First-principles data

| Formula | Space group | Method | Magnetic moment per atom [μB per atom] |
|---|---|---|---|
| Sc5In6 | #71 | DFT (PBEsol) | 0.0 |